Simulation summary

Task: estimate the r²SCAN result for InCo₂Mg₂ (P4/mbm).
Answer: magnetization M 0.00 μ_B/atom

Q: What does r²SCAN give for Au₄Ge₂Bi₃ (P1̄)?
A: The colour parameter L* is 88, the redness (a*) is 0.00, the colour coordinate b* is 0.00 and the chroma C* is 0.00.

Q: What does r2SCAN+rVV10 give for rock-salt CsH (Fm3̄m)?
A: The Pugh's ductility index (B/G) is 1.54, the longitudinal speed of sound is 2.34 km/s, the vt is 1.38 km/s, the mean sound velocity vm is 1.53 km/s, the θ_Debye is 145 K and the glass limit of κ_lat is 0.29 W/m-K.

Task: estimate the r²SCAN result for SrK₃F₇ (Cm).
Answer: electron density-of-states effective mass 19 mₑ, Nc at 300 K 2.1e+21 cm⁻³, hole mass 45 mₑ, DOS effective mass m*_DOS (holes) 32 mₑ, effective valence band density of states (300 K) 4.5e+21 cm⁻³ and E(VB) − E(VB−1) in the spin channel of the valence-band maximum 0.08 eV

Q: What does r²SCAN give for Sc₈O₃N₅ (R3̄m)?
A: The reflectance at 450 nm is 6 %, the reflectance at 550 nm is 20 %, the reflectance at 633 nm is 68 % and the reflectance at 650 nm is 71 %.

Task: estimate the r²SCAN result for Ba2PrOsO6 (Fm-3m).
Answer: electron density-of-states effective mass 1.4 mₑ, Nc at 300 K 4.1e+19 cm⁻³, energy offset of the next same-spin conduction band 0.63 eV, hole mass 2.2 mₑ, DOS effective mass m*_DOS (holes) 3.3 mₑ and effective valence band density of states (300 K) 1.5e+20 cm⁻³

Task: estimate the r²SCAN result for Zr₉ScO₂₀ (P1).
Answer: EFG tensor eigenvalue Vzz for Sc 2.22 ×10²¹ V/m², EFG asymmetry parameter η at the Sc site 0.11, Sc quadrupolar coupling magnitude 11.8 MHz and highest NQR transition frequency for Sc 2.53 MHz

Q: What does r²SCAN give for ScSrB₁₂ (P4/mmm)?
A: The shortest B–B bond length is 1.62 Å, the Sc–B nearest-neighbor distance is 3.00 Å and the Sr–B nearest-neighbor distance is 3.03 Å.

Task: estimate the r2SCAN+rVV10 result for SnCs₂S₃ (C2/m).
Answer: Sn–S nearest-neighbor distance 2.34 Å and Cs–S nearest-neighbor distance 3.39 Å

Task: estimate the r²SCAN result for Ga₄CuPd₃Ba₂ (P4̄m2).
Answer: ε′(633 nm) -11 and imaginary part of the relative permittivity at 633 nm 15

Q: What does r²SCAN give for Cu₅SrAs₂ (Immm)?
A: The formation energy is -0.28 eV/atom.

Q: What does r²SCAN give for Sn₆Co₄La (I4̄2m)?
A: The 5s-projected electron count per Sn site in the occupied bands is 1.4, the tin 5s band centre (filled states only, Fermi level at zero) is -7.85 eV, the 5p-projected electron count per Sn site in the occupied bands is 2.6 and the tin 5p band centre (filled states only, Fermi level at zero) is -3.56 eV.

Q: What does r2SCAN+rVV10 give for Tl2AgUSe4 (P2/m)?
A: The m*h (11° off [101̄]) is 0.29 mₑ, the hole effective mass along b is 0.51 mₑ and the m*h (∥ [101]) is 0.81 mₑ.

Q: What does r²SCAN give for Bi₃SbO₇ (P1̄)?
A: The stiffness coefficient c44 is 50.9 GPa, the stiffness coefficient c55 is 62.4 GPa, the stiffness coefficient c66 is 39.1 GPa, the stiffness coefficient c14 is 5.5 GPa, the stiffness coefficient c15 is 0.4 GPa and the stiffness coefficient c16 is -14.3 GPa.

Q: What does r²SCAN give for Co₈Mg (I4/mmm)?
A: The λ_dip (reflectance) is 420 nm and the reflectance at the local minimum of the reflection spectrum is 56 %.

Task: estimate the r²SCAN result for Zn₃Cu₂Hf₃ (P6̄2m).
Answer: 5d-projected electron count per Hf site in the occupied bands 3.4, hafnium 5d band centre (filled states only, Fermi level at zero) -2.12 eV, 3d-projected electron count per Cu site in the occupied bands 9.6, copper 3d band centre (filled states only, Fermi level at zero) -3.86 eV, 3d-projected electron count per Zn site in the occupied bands 9.9 and zinc 3d band centre (filled states only, Fermi level at zero) -7.25 eV

Task: estimate the r2SCAN+rVV10 result for SmNdCs₂Se₄ (P2/m).
Answer: Sm–Se nearest-neighbor distance 2.94 Å, Nd–Se nearest-neighbor distance 2.97 Å and Cs–Se nearest-neighbor distance 3.57 Å

Task: estimate the r²SCAN result for LaCm₃(PO₄)₄ (Cm).
Answer: depth of the other spin channel's band edge below the valence band maximum 0.01 eV and opposite-spin conduction band edge above the CBM 0.19 eV

Q: What does r²SCAN give for soddyite (U₂SiO₈·2H₂O)?
A: The electron effective mass m* is 21.00 mₑ.

Task: estimate the r²SCAN result for HfScAs₂ (I4₁/amd).
Answer: mean atomic volume 20.0 A^3/atom

Q: What does r2SCAN+rVV10 give for RbCuHfTeS2 (Cmcm)?
A: The energy above the ground-state hull is 45 meV atom⁻¹, the cohesive energy (E_coh) is 4.64 eV/atom, the calculated density is 5.55 g/cm^3 and the ΔHf (incl. SOC) is -1.248 eV/atom.

Q: What does r²SCAN give for Sn₅Pd₅Nd₃ (C2/m)?
A: The DOS(EF) is 0.39 per eV per atom.

Q: What does r2SCAN+rVV10 give for K3Np3SnS8 (R-3m)?
A: The formation energy is -1.65 eV/atom.

Q: What does r2SCAN+rVV10 give for La₄P₃Se (Cmmm)?
A: The absorption cross section per unit volume of a small sphere in water from 400 to 700 nm is 9.6 μm²/μm³ and the absorption cross section per unit volume of a small sphere in water from 700 to 1350 nm is 9.2 μm²/μm³.